Simulation summary

HSE06@PBE gives the CsNa2BO3 (100) surface [Pmmn, #59] (14.7 Å thick layer) an EA of 1.79 eV.
PBE0@PBE predicts that the hexagonal zinc monoselenide (11-20) surface (4.0 Å thick layer) has an EA of 2.62 eV. When ZnSe (cubic, F-43m) is measured, the electron affinity is 4.09 eV.